Calculated properties

harmonic transition-state theory on rev-vdW-DF2 gives the reaction Rh(Me-amd)(CO)2* + O* → Rh(Me-amd)(CO)* + CO2* on Rh(111) (Me-amd: N,N'-dimethylacetamidinate) (remark: this method missed its lab check on barriers; the saddle is only one stage's, and another may be higher; DFT didn't follow the whole path) a log₁₀(k$_1$/s⁻¹), forward step, per site with θ = 1 for each adsorbed reactant, T = 200 °C of -3.4, a log₁₀(k$_1$/s⁻¹), forward step, per site with θ = 1 for each adsorbed reactant, T = 300 °C of -0.4, a log₁₀(k$_1$/s⁻¹), forward step, per site with θ = 1 for each adsorbed reactant, T = 400 °C of 1.7 and a lg(k$_{rev}$/s⁻¹) at 300 °C, site-normalised, unit coverages of 2.3.

r2SCAN+rVV10 gives the reaction O-SiCl3* + NH3 → O-SiCl2(NH2)* + HCl (co-reactant's ligand exchange; following O-H* + SiCl4 → O-SiCl3* + HCl; the grafted Si is bonded to one O of the surface) on α-cristobalite SiO2(101) with 4.9 single silanols per nm² (1.63 nm² cell) a change in activation energy on including ZPE, with the adsorbed state as the initial state of -0.02 eV, a ZPE contribution to the saddle-point energy relative to the separated reactants of 0.07 eV and a ΔE$_{ZPE}$ of the overall reaction, from separated reactants to separated products of -0.05 eV.

rev-vdW-DF2//r2SCAN+rVV10 gives the reaction SiH4(g) + Cl* → H* + SiH3Cl(g) (exchange with a surface group; the two bonds swap partners) at a surface Si atom on Si(110)-Cl surface (1.25 nm² cell) (remark: not checked against measurements; includes the strain of a crowded layer) an E$_a$ from the adsorbed state of 2.20 eV, a transition-state energy relative to the separated reactants of 2.03 eV, a reverse activation barrier measured from the adsorbed final state of 2.74 eV and an energetic span of the reaction path, desorption included (largest rise from any state to a later one) of 2.20 eV.

optB88-vdW//rev-vdW-DF2 gives W((CH3)3CN)2 adsorbed on W(110) (remark: the same calculation in rev-vdW-DF2 missed its lab check) a formation energy ΔE$_f$ with respect to solid tungsten and gaseous CH$_4$, NH$_3$ and H$_2$ of 2.84 eV.

r2SCAN ΔSCF on r2SCAN+rVV10 geometries gives a surface O atom (bonded to Al, and to Mo of the adsorbate; 0.9 Å above the adsorbate-free surface's top heavy atom) beside intact adsorbed MoOCl4 on pristine (0001) facet of α-phase Al$_2$O$_3$ (coverage 0.73 per nm²) (remark: its lab check passed, but had no case like this; partly dissociated, with a bond stretched by over 18%; a bond of the surface opens) an O 1s initial-state shift vs. the substrate line of 2.96 eV.

rev-vdW-DF2//r2SCAN+rVV10 gives the reaction O-H* + HfI4 → O-HfI3* + HI on a-Ta$_2$O$_5$ with a surface OH coverage of 4.7 per nm² (1.27 nm² cell) (remark: not checked against measurements; one patch of a glass that a learned potential made; the slab has a lower form) an adsorbed-product state energy with respect to the isolated reactants of -1.97 eV, an energy of the separated products relative to the separated reactants of -1.46 eV and an energy required to desorb the gaseous product of 0.51 eV.

r2SCAN meta-GGA gives tungsten disilicide (WSi$_2$) in I4/mmm (C11b structure, in biaxial tension in (001), equal strains in the plane, free along its normal) a change in volume when biaxially strained by 12% of 22.0 %.

r2SCAN meta-GGA gives He$_\text{i}$ migration in titanium disilicide (TiSi$_2$) in Fddd (at the highest saddle for diffusion in three dimensions, He next to 4 Si and 2 Ti, host Si displaced off the lattice sites) (remark: rough, from a coarse k-mesh) an Ω$_{rel}$ of 12.6 Å³.

PBEsol ΔSCF on r2SCAN+rVV10 geometries gives an N atom (in C6H18HfN3; bonded to 2 C and Hf; one of 2 alike) of the adsorbed product of the step N-H* + Hf(NMe2)4 → N-Hf(NMe2)3* + HNMe2 on monoclinic HfO$_2$(001) after amination, with bridge-bonded NH$_2$ at 3.8 nm⁻² and bridge-bonded OH at 3.8 nm⁻² (coverage 0.95 per nm²) (remark: its lab check passed, but had no case like this; the surface is metastable, as it has a lower form; the product may have lower forms) an E$_B$(N 1s) (adsorbate-free surface E$_{vac}$ = 0, calibrated to one experimental line) of 401.99 eV.

r2SCAN+rVV10//rev-vdW-DF2 predicts that the (210) surface of TiSi in Pnma (outer planes as cut: Ti2/Ti2/Si2/Si2 at depths of 0.0/0.5/0.6/2.3 Å, axes: 6.5 × 3.6 × 5.0 Å) (remark: not checked against measurements) has a γ$_{surf}$ (at mid-range chemical potentials) of 3.28 J m-2.

r2SCAN+rVV10 predicts that wurtzite GaN with Mg on 6.25% of the cation sites and Mo on 2.08% of the cation sites (stress-free, one quasi-random Ga44Mg3MoN48 cell) has an effective coordination number around N of 3.9 and an average bond length of N of 1.948 angstrom.

r2SCAN meta-GGA predicts that H interstitial near the amorphous SiO$_2$/amorphous InGaZnO$_4$ interface (4.0 Å into the amorphous InGaZnO4 from interface 2, bonded to 1 O at charge +1, bonded to 1 Ga at charge -1) (remark: one site in one model; shallow levels aren't counted; its depth differs with its charge) has a q for E$_{VBM}$ ≤ E$_F$ ≤ E$_{CBM}$ in a-InGaZnO$_4$ of 1 e.

ωB97M-V//ωB97X-D3(BJ) gives the gas-phase abstraction CuCl + H → Cu + HCl (remark: this method missed its lab check on transition metals' reaction enthalpies) a reaction enthalpy ΔH$_r$ (298 K) of -60.5 kJ mol⁻¹, a ΔG$_{rxn}$ (100 °C, 1 bar) of -60.8 kJ mol⁻¹, a ΔG$_{rxn}$ (200 °C, 1 bar) of -60.7 kJ mol⁻¹, a ΔG$_{rxn}$ (300 °C, 1 bar) of -60.4 kJ mol⁻¹ and a ΔG$_{rxn}$ (400 °C, 1 bar) of -60.0 kJ mol⁻¹.

PBE0-D3(BJ)/SMD//B3LYP-D4 with no outer waters predicts that the complexation equilibrium [Ca(H$_2$O)$_9$]²⁺ + H$_2$PO$_4$⁻ ⇌ [Ca(H$_2$PO$_4$)(H$_2$O)$_7$]⁺ + 2 H$_2$O in water (ligand, in any protonation state: phosphate) (remark: the same calculation in ωB97M-V/SMD missed its lab check; the method's mean absolute error on like measurements is 8.8 log units) has a common logarithm of the equilibrium binding constant at 25 °C of 6.8.

r2SCAN+rVV10 predicts that the band of the N-H stretch of weakly hydrogen-bonded NH bonded to Al and Si (one mode per cell) at the reacting site after the step N-H* + SiMe3(NMe2) → N-SiMe3* + HNMe2 on AlN(10$\bar{1}$0) with 1 ML NH$_2$ atop surface Al and 1 ML H atop surface N (one per site) (0.9 nm² cell) (remark: not checked against measurements; the product may have lower forms) has an integrated IR absorption intensity per cell, polarised along the surface normal of 0.7 km/mol.

r2SCAN meta-GGA predicts that an O atom (neighbours Ga at 1.92 Å (which has 4 O), Zn at 2.00 Å (4 O), In at 2.14 Å (4 O), Zn at 2.24 Å (5 O); 2.98 Å from the defect) at an O vacancy (charge +1; the missing O was bonded to 3 In and 1 Zn; nearest metals In at 1.9 Å, Zn at 2.2 Å, In at 2.3 Å, In at 2.4 Å and Ga at 3.3 Å) in amorphous In-Ga-Zn oxide (In:Ga:Zn = 2:1:1) (remark: a learned potential made the glass; this form is never the stable one in HSE06) has a s-like net spin within the atom's PAW radius of 0.006 electrons and a p-projected spin density integrated over the atomic PAW sphere of 0.077 electrons.